Simulation summary

According to r²SCAN+rVV10, the (0001) surface of Sc3C [R-3m] has a work function of 3.97 eV.

According to r²SCAN, a (01-12)-oriented GaSc18Y8N27 surface [P3m1, #156] (remark: may be polar) has a surface energy of 2.38 J/m².